r²SCAN+U predicts that orthorhombic TiCrO3 (No. 65) has a maximum local magnetic moment of 3.19 μB, a saturation magnetic polarisation Js of 0.00 T and an energetic preference for ferromagnetism over the lowest-lying alternative ordering of -174 meV per magnetic atom.